{"formula": "CaSe", "sg": "F-43m", "measured": "CaSe (Fm-3m): static permittivity = 7.8", "xc": "DFT-PBEsol", "ε(0)": 6.4}
{"formula": "10H-carborundum", "sg": "P3m1, No. 156", "case": "+1% uniaxial strain along [0001]", "measured": "unstrained SiC (phase not stated, 6-layer polytype): static permittivity = 9.7 (given for both 3C and 6H polytypes)", "xc": "DFT-PBEsol", "ε(0)": 10.7}